[HSE06 on r²SCAN geometries] amorphous InGaZnO4 generated with a cooling rate of 3 K/ps, O atom (bonded to 3 In and 1 Ga; 3.42 Å from the defect) at an O vacancy holding one H (charge +1; as H on metal; the missing O was bonded to 2 In, 1 Ga and 1 Zn; nearest metals In at 2.1 Å, Zn at 2.2 Å, Ga at 2.2 Å, In at 2.8 Å and Ga at 3.3 Å) (remark: such values missed their lab check; a learned potential made the glass; includes a lasting rearrangement of the glass): ¹⁷O quadrupole coupling constant (C_Q) = -2.76 MHz